Computed values

DFT (PBEsol) gives Tl2HSeBr in P21/m (+2.4% biaxial strain in the (001) plane) a volume per atom of 27 Å³/atom.